DFT results

With HSE06-D3(BJ)//r2SCAN+rVV10, we obtain for the reaction [C2H3O2]* + HfCl4 → Cl* + [C2H3O2]HfCl3* at a full inhibitor layer of acetic acid (bound by AcOH + OH* → C2H3O2* + H2O; 5.4 per nm²) on amorphous Al2O3 with 7.2 OH per nm² (1.11 nm² cell) (remark: not checked against measurements; one patch of a glass that a learned potential made; the reference layer relaxed to a lower form; the slab has a lower form) a transition-state energy (relative to the separated reactants) of 0.31 eV, an activation barrier (from the adsorbed state) of 2.15 eV and a reaction energy (from the separated reactants to the adsorbed products) of 0.30 eV.
With optB88-vdW//r2SCAN+rVV10, we obtain for the reaction N-H* + HfCp(NMe2)3 → N-Hf(C5H5)(NMe2)2* + HNMe2 (HfCp(NMe2)3 = (cyclopentadienyl)tris(dimethylamido)hafnium) at a full inhibitor layer of 1,2,4-triazole (bound by triazole + NH2* → C2H2N3* + NH3; 3.4 per nm²), less one molecule per cell, on amorphous Si3N4 film surface with NH2 and NH site densities of 4.3 and 4.3 nm⁻², respectively (A = 1.16 nm² per cell) (remark: not checked against measurements; a lower path may exist; an unconfirmed saddle; its edge-sharing tetrahedra may be unusually reactive; one patch of a glass that a learned potential made; the slab has a lower form) a transition-state energy (relative to the separated reactants) of 0.06 eV, an activation barrier (from the adsorbed state) of 1.48 eV and a shift of the transition-state energy by the inhibitor (inhibited less uninhibited surface, each at its best site) of 0.67 eV.
Calculations on the reaction O-H* + Ru(tmm)(CO)3 → O-Ru(CO)3(tmm·H)* (Ru(tmm)(CO)3 = tricarbonyl(trimethylenemethane)ruthenium) at a full inhibitor layer of butanal (bound by butanal + H* → C4H9O*; 3.0 per nm²) on hydroxylated m-ZrO2(-111) surface (4.5 bridging OH/nm²) (A = 1.33 nm² per cell) with rev-vdW-DF2//r2SCAN+rVV10 (remark: not checked against measurements; from a constrained structure, not a true saddle; the true top may be higher) yield a transition-state energy (relative to the separated reactants) of 1.19 eV, an activation barrier (from the adsorbed state) of 1.66 eV and a shift of the transition-state energy by the inhibitor (inhibited less uninhibited surface, each at its best site) of 0.80 eV.
With r2SCAN+rVV10, we obtain for the reaction Hf(MeCp)2Me(OMe) → Hf(MeCp)2(OMe)* + Me* (Hf(MeCp)2Me(OMe) = methoxo(methyl)bis(methylcyclopentadienyl)hafnium) at a full inhibitor layer of butanal (bound by butanal → C4H7O* + ½ H2; 4.0 per nm²) on W (110), bare (A = 1.48 nm² per cell) (remark: not checked against measurements; an unconfirmed saddle) a transition-state energy (relative to the separated reactants) of 1.99 eV, an activation barrier (from the adsorbed state) of 2.76 eV and a shift of the transition-state energy by the inhibitor (inhibited less uninhibited surface, each at its best site) of 5.07 eV.
Calculations on the reaction [C4H9S]* + Ru(EtCp)(NC4H4) → EtCp* + [C4H9S]Ru(NC4H4) (Ru(EtCp)(NC4H4) = (ethylcyclopentadienyl)(pyrrolyl)ruthenium) at a full inhibitor layer of butanethiol (bound by BuSH → C4H9S* + ½ H2; 5.7 per nm²) on Ru (0001), bare (A = 1.57 nm² per cell) with optB88-vdW//r2SCAN+rVV10 (remark: not checked against measurements; a structure isn't fully relaxed; an inhibitor lifts off the surface, over an unknown barrier; from a constrained structure, not a true saddle; its electronic state is in doubt) yield a transition-state energy (relative to the separated reactants) of 5.39 eV and an activation barrier (from the adsorbed state) of 6.08 eV.
With rev-vdW-DF2 on r2SCAN+rVV10 geometries, we obtain for the reaction Si-O + HBr → Si-Br + H-O of one molecule with one Si-O bond in vitreous SiO2 (averaged over 3 representative bonds) (remark: barely checked against measurements; a learned potential made the glass; probably about 0.2 eV too low, to judge by coupled cluster on molecules; at some sites the attacked bond doesn't fully break) a transition-state energy (relative to the free gas and the empty glass) of 1.65 eV and an activation barrier (from the molecule's lowest state beside the bond) of 1.62 eV.
With rev-vdW-DF2//r2SCAN+rVV10, we obtain for the reaction [C4H9O3P]H* + MoO2Cl2 → [C4H9O3P]MoOCl2(OH)* at a full inhibitor layer of butylphosphonic acid (bound by BuPO3H2 + OH* → PC4H10O3* + H2O; 3.3 per nm²), less one molecule per cell, on amorphous HfO2 surface bearing 6.7 OH groups per nm² (A = 1.19 nm² per cell) (remark: not checked against measurements; one patch of a glass that a learned potential made) a transition-state energy (relative to the separated reactants) of 0.49 eV, an activation barrier (from the adsorbed state) of 1.32 eV and a reaction energy (from the separated reactants to the adsorbed products) of -0.68 eV.
Calculations on the reaction B-O + HF → B-F + H-O of one molecule with one B-O bond in borosilicate glass with an atomic ratio B:Si = 4:15 (modeled as Si30B8O72) (at a representative 1.36 Å B–O bond, attacked B coordinated by 3 O, leaving O by 1 B and 1 Si, B–O–Si angle 145°) with r2SCAN on r2SCAN+rVV10 geometries (remark: barely checked against measurements; the glass is a bond-switching model; probably about 0.2 eV too low, to judge by coupled cluster on molecules; the attacked bond doesn't fully break) yield a transition-state energy (relative to the free gas and the empty glass) of 0.75 eV and an activation barrier (from the molecule's lowest state beside the bond) of 1.09 eV.
With optB88-vdW//r2SCAN+rVV10, we obtain for the reaction [C6H6N]* + Mo(NtBu)2(NMe2)2 → NMe2* + [C6H6N]Mo(NtBu)2(NMe2)* (Mo(NtBu)2(NMe2)2 = bis(tert-butylimido)bis(dimethylamido)molybdenum) at a full inhibitor layer of aniline (bound by aniline → C6H6N* + ½ H2; 2.6 per nm²), less one molecule per cell, on Mo (110), bare (A = 1.54 nm² per cell) (remark: not checked against measurements; an unconfirmed saddle) a transition-state energy (relative to the separated reactants) of -0.97 eV and an activation barrier (from the adsorbed state) of 0.25 eV.